InGaZnO₄ (amorphous), O atom (bonded to 1 In, 1 Ga and 2 Zn at 1.92 to 2.13 Å), pristine structure from quench run 7 by r²SCAN with semicore states (remark: such values missed their lab check; a learned potential made the glass) => nuclear quadrupole coupling constant C_Q of ¹⁷O 1.77 MHz